crystal, case, functional, remark, formation energy at the electrode's Fermi level (against hcp Ti and hcp Hf) [eV]
Ti on Hf's site in a stack of amorphous HfO2 between TiN(001) electrodes with 5.2 more O per nm², "9.6 Å from the electrode's outer plane at interface 2, in the amorphous HfO2, at a site bonded to 7 O, 8.6×10¹³ per cm²", LAK, one site in one model; not checked against measurements, 1.43